## Ca2GaO2(BO3) [Ima2]
DFT (r2SCAN) results
bulk modulus: 131 GPa

## KLiZnGeAs4 [I-4]
r²SCAN+rVV10 results
atomic volume: 26 Å³/atom